Calculated properties

Q: What does rev-vdW-DF2 give for the reaction Ru(cyclo[CCHCHCHCHCH])(chd)* → Ru(chd)* + cyclo[CCHCHCHCHCH]* on Al/Ru-terminated RuAl(110) (chd: 1,3-cyclohexadiene) (remark: this method puts whole depositions too far uphill; an adsorbate's ring lies on the surface, and has nearly left its metal)?
A: The ΔE_r (each adsorbed species calculated separately) is 0.40 eV.

Task: estimate the DFT-r2SCAN result for SiO2 (space group P41212) (α-cristobalite structure, in tension along [001], other stresses relaxed) (remark: past the first instability in r2SCAN).
Answer: volume change at 16.2% tensile strain 20.6 %, volume change at 17.5% tensile strain 20.8 %, volume change at 20% tensile strain 21.1 %, volume change at 22.5% tensile strain 21.4 %, volume change at 25% tensile strain 21.9 % and volume change at 27.5% tensile strain 22.3 %

Q: What does LAK on r²SCAN geometries give for InAlP2 (P-4m2) with Ge on 3.12% of the Al sites (3.4×10²⁰ cm⁻³) (ordered alloy, periodic array of neutral dopants, at the undoped r2SCAN lattice, no spin-orbit coupling) (remark: not checked against measurements; one dopant per cell can't show mixed charge states)?
A: The number of free carriers each dopant contributes to the host bands is 0.00.

Q: What does rev-vdW-DF2 give for the reaction TiCpCl3(g) → 1/4 TiC(s) + 7/2 C(s) + 3/4 TiCl4(g) + 5/4 CH4(g) (remark: this method missed its lab check, putting depositions too far uphill)?
A: The ΔE_elec of reaction is -1.52 eV, the reaction free energy at 200 °C with each gas at 1 bar is -2.09 eV, the reaction free energy at 300 °C with each gas at 1 bar is -2.19 eV and the reaction free energy at 400 °C with each gas at 1 bar is -2.29 eV.

Task: estimate the PBEsol on HSE06 geometries result for Hf on Al's site next to a vacancy of Al in alpha-Al2O3 (space group R-3c) (charge -3, spin 1/2, about C1 symmetry, nucleus: Al with 6 O at 1.81 to 2.00 Å, 3.42 Å from the atom with the most spin) (remark: the sign means little, as η is near 1).
Answer: quadrupole coupling constant C_Q(²⁷Al) 3.19 MHz

Task: estimate the PBEsol ΔSCF on r²SCAN geometries result for a Hf atom (bonded to 7 O at 2.08 to 2.22 Å; 1.9 Å from the defect's centre; 5.1 Å into the monoclinic HfO2(010) from the electrode's outer plane) at an O vacancy (4.1 Å into the monoclinic HfO2(010) from the electrode's outer plane) in a stack of m-HfO2(010) sandwiched by Pt(111) electrodes (remark: atoms' shifts narrowly missed their lab check; one small model of the interface; atoms move off their sites; the defect has rebonded away from its first site; the frozen core made Hf's shifts 21% too large in test molecules).
Answer: ΔBE (Hf 4f, same atom, with defect minus without) 0.35 eV, contribution of initial-state effects to the hafnium 4f XPS shift compared with the same atom without the defect 0.46 eV and screening part of the defect-induced Hf 4f core-level shift (same atom, with vs. without the defect) -0.11 eV

Task: estimate the transition-state theory with Eckart tunneling on PBE0-D3(BJ)//ωB97X-D3(BJ) result for the reaction of WO(OH)3Cl with H2O to form WO(OH)4 and HCl in the gas phase (remark: the same calculation in ωB97M-V missed its lab check on rates).
Answer: log10 of the bimolecular rate constant in cm³/(molecule·s) at 100 °C (high-pressure limit) -14.6, log10 of the bimolecular rate constant in cm³/(molecule·s) at 200 °C (high-pressure limit) -14.4, log10 of the bimolecular rate constant in cm³/(molecule·s) at 300 °C (high-pressure limit) -14.3 and log10 of the bimolecular rate constant in cm³/(molecule·s) at 400 °C (high-pressure limit) -14.2

Task: estimate the r²SCAN ΔSCF on r²SCAN+rVV10 geometries result for a C atom (in C9H24HfN3; bonded to 3 H and C; one of 3 alike) of the adsorbed product of the step O-H* + Hf(NEtMe)4 → O-Hf(NEtMe)3* + HNEtMe on hydroxylated hexagonal La2O3(0001) surface at a coverage of 10.0 OH nm⁻² (at a coverage of 0.83/nm²) (remark: not checked against measurements; one of several forms of this termination; the surface is metastable, as it has a lower form; the product may have lower forms).
Answer: ΔE_i of the C 1s level w.r.t. C bonded to 3 H and C in gaseous Hf(NEtMe)4 -0.45 eV

Q: What does harmonic transition-state theory on r²SCAN+rVV10//rev-vdW-DF2 give for the elementary step Al(CH3)2Cl* + Ti(CH3)Cl3* → Al(CH3)2Cl2* + Ti(CH3)Cl2* on Al-terminated Al3Ti(110) (remark: the same calculation in rev-vdW-DF2 missed its lab check on barriers; an adsorbate has partly split; may include the slab's own magnetism; further bonds break past the saddle)?
A: The log10 of the site-normalized forward rate constant in s⁻¹ at unit coverages, 200 °C is 5.2, the log10 of the site-normalized forward rate constant in s⁻¹ at unit coverages, 300 °C is 6.4 and the log10 of the site-normalized forward rate constant in s⁻¹ at unit coverages, 400 °C is 7.3.

Task: estimate the HSE06-D3(BJ)//r²SCAN+rVV10 result for the etch step (*Si)SiH3 → *SiH + SiH2(g) (SiH2 leaving; once the site has reacted with 2 H2) on Si(110), with one H on each top Si atom (1.25 nm² cell) (remark: r2SCAN+rVV10 missed its lab check on desorption; may include the relief of strain in an etched pit).
Answer: reaction energy E_rxn with the separated products as the final state 2.27 eV

Task: estimate the TASK result for a Ga vacancy near the Al2O3/Ga-terminated GaAs(001) interface (3.2 Å into the GaAs from interface 1, the upper cation-terminated (001) face of GaAs against Al2O3, site bonded to 4 As) (remark: one site in one model; includes a wider rearrangement of the stack; the defect moves or rebonds away from this site; not converged with the cell's size; the same calculation in HSE06 missed its lab check).
Answer: thermodynamic charge-state transition energy (+3/+1) from the valence band top of GaAs 0.02 eV and thermodynamic charge-state transition energy (+1/-3) from the valence band top of GaAs 0.82 eV

Task: estimate the PBEsol ΔSCF on r²SCAN+rVV10 geometries result for a Mo atom (bonded to 4 N, and to 2 O of the surface) of intact adsorbed Mo(NMe2)4 on amorphous HfO2 surface with OH at an areal density of 6.7 nm⁻² (at a coverage of 0.84/nm²) (remark: not checked against measurements; one small patch, and a learned potential made the glass; a lower magnetic state wasn't used; at best metastable, as a reacted form is lower; less sure for a transition metal in a compound).
Answer: core-level Mo 3d5/2 binding-energy shift (relative to Mo bonded to 4 N in gaseous Mo(NMe2)4) -0.08 eV

Q: What does RPBE on r²SCAN geometries give for Au on Ru's site in amorphous Ru70Ta30 (mean over sites) (remark: not checked against measurements; a learned potential made the glass)?
A: The substitutional formation energy referenced to bulk Au and bulk Ru is 0.79 eV.

Task: estimate the rev-vdW-DF2 result for an ordered monolayer of the carboxylic acid C19H38O2 (R-COOH → RCOO* + ½ H2, R = octadecyl) on pristine (111) facet of Pt (packing density 4.28 molecules/nm², 2 per supercell) (remark: this kind of calculation missed its lab check; such changes were mostly too negative).
Answer: work function change upon coating -2.02 eV

Q: What does rev-vdW-DF2 give for an ordered monolayer of the sulfonic acid C4H10O3S (R-SO3H → RSO3* + ½ H2, R = butyl) on pristine (111) facet of Ir (packing density 3.93 molecules/nm², 1 per supercell) (remark: this kind of calculation missed its lab check; such changes were mostly too negative)?
A: The work function change upon coating is -0.53 eV.

Q: What does ωB97X-D3(BJ) give for the gas-phase reaction Al(C2H5)2(CH3) + Al(CH3)3 ⟶ 2 Al(C2H5)(CH3)2?
A: The distance between the Al and C atoms of the reacting bond in the first reactant is 1.96 angstrom, the Mayer bond order of the first reactant's reacting aluminum–carbon bond is 1.02, the Hirshfeld charge q_Al in reactant 1 is 0.58 e, the separation between the Al and C atoms of the second reactant's reacting bond is 1.96 angstrom, the Mayer bond index for the Al-C bond that reacts in the second reactant is 1.05 and the charge on the aluminum centre in the second reactant by Hirshfeld partitioning is 0.59 e.

Q: What does DFT-HSE06 give for a cobalt-for-boron substitution in c-boron nitride (charge -1, spin 3/2, about Td symmetry, nucleus: B with 4 N at 1.50 to 1.58 Å, 2.59 Å from the atom with the most spin, mean of 12 alike)?
A: The e²qQ/h for ¹¹B is -0.62 MHz, the asymmetry parameter η is 0.45, the integrated spin magnetization in the atom's Voronoi volume is 0.008 electrons and the PAW-sphere p spin population of the atom is -0.001 electrons.

Q: What does DFT-r2SCAN give for Cu at the Σ3 (111)[1-10] STGB in bcc W (interstitial segregant, 5.75 atoms/nm² of boundary)?
A: The nearest-neighbor Cu-W distance (shortest) is 2.37 angstrom, the Cu solute Bader net charge is -0.57 e and the expansion normal to the boundary relative to the clean boundary is 0.53 angstrom.

Task: estimate the HSE06 on r²SCAN geometries result for an O atom (bonded to 1 In and 2 Ga at 1.80 to 2.08 Å) in amorphous In-Ga oxide (In:Ga = 1:5) (defect-free, quenched sample 5) (remark: such values missed their lab check; a learned potential made the glass).
Answer: ¹⁷O C_Q 5.60 MHz

Q: What does CCSD(T)//ωB97X-D3(BJ) give for the gas-phase dissociative ionization e⁻ + ZnMe(OAc) → Zn(OAc) + CH3⁺ + 2 e⁻ (remark: not checked against measurements)?
A: The thermochemical onset at 0 K is 13.02 eV.

Q: What does r²SCAN ΔSCF on r²SCAN+rVV10 geometries give for a Hf atom (in C6H17HfN2O; bonded to 2 N and O, and to 3 O of the surface) of the adsorbed product of the step O-Hf(NEtMe)3* + H2O → O-Hf(NEtMe)2(OH)* + HNEtMe (earlier: Hf(NEtMe)4 binds at O-H and loses NEtMe as HNEtMe) on hydroxyl-covered monoclinic ZrO2(001) with a bridging OH density of 7.5 × 10¹⁴ cm⁻² (at a coverage of 0.93/nm²) (remark: not checked against measurements; the product may have lower forms; less sure for a transition metal in a compound)?
A: The chemical shift of the Hf 4f7/2 binding energy relative to hafnium bonded to 4 nitrogen atoms in gaseous tetrakis(ethylmethylamido)hafnium is 0.55 eV, the initial-state contribution to the Hf 4f7/2 core-level shift relative to Hf bonded to 4 N in gaseous Hf(NEtMe)4 is 1.31 eV and the Hf 4f7/2 final-state shift ΔE_fs, referenced to Hf bonded to 4 N in the free Hf(NEtMe)4 molecule is -0.76 eV.

Q: What does HSE06 on r²SCAN geometries give for an O atom (bonded to 1 In, 2 Ga and 1 Zn; 3.35 Å from the defect) at interstitial H (charge +1; as a hydroxyl; nearest metals Ga at 2.4 Å, Ga at 2.5 Å, In at 2.7 Å, Ga at 2.9 Å and Ga at 3.0 Å) in amorphous In-Ga-Zn oxide (In:Ga:Zn = 2:3:1) (remark: such values missed their lab check; a learned potential made the glass)?
A: The ¹⁷O C_Q is 2.20 MHz.

Q: What does DFT-HSE06 give for potassium in an interstitial position in cubic Zn4SeS3 (space group No. 215) (ordered phase of the alloy) (remark: this charge state isn't settled)?
A: The shortest K–S separation, defect charge -1 is 2.78 angstrom.

Task: estimate the PBEsol on r²SCAN+rVV10 geometries result for a coherent, periodic (110) multilayer of perovskite-phase SrTiO3 and CaTiO3 (repeat unit of 2 then 2 cation planes, zero applied stress, space group P-1, axes a ≤ b of the pseudocubic cell) (remark: this method missed its lab check).
Answer: ε_∞ along a 6.27, high-frequency dielectric constant along b 6.27 and optical permittivity ε_∞ along c 6.19